Computed values

Within rVV10, Ba substituting for Rb in RbO8 [P-1] (16.7% Ba) is found to have a density of states within about 0.4 eV of the Fermi energy of 0.388 states/eV per atom. Within HSE06, a Mg substitutional on Zn (site 1 of 4) in IrCoZn6 [#25] (on 1 of 24 sublattice sites) is found to have a density of states within about 0.4 eV of the Fermi energy of 0.324 states/eV per atom. Within vdW-DF-C09, ordered Ta1.5Nb1.5Pt [#155] is found to have a density of states within about 0.4 eV of the Fermi energy of 1.034 states/eV per atom. Pt3Si [Pnma] was studied in AM05, where its density of states within about 0.4 eV of the Fermi energy equals 0.326 states/eV per atom. La4BiAsPTe [#10] was studied in r2SCAN+SOC, where its density of states within about 0.4 eV of the Fermi energy equals 0.342 states/eV per atom. Within AM05, AuZn5 [#11] is found to have a density of states within about 0.4 eV of the Fermi energy of 0.251 states/eV per atom. Within GGA-PBEsol, a neutral Ta-site vacancy (site 4 of 4) in Hf3Ta4NbC8 [#8] (supercell of 48 atoms) is found to have a density of states within about 0.4 eV of the Fermi energy of 0.265 states/eV per atom. A vanadium substitutional on W (site 2 of 3) in W7Mo5 [#65] (on 1 of 14 sublattice sites) was studied in BEEF-vdW, where its density of states within about 0.4 eV of the Fermi energy equals 0.552 states/eV per atom.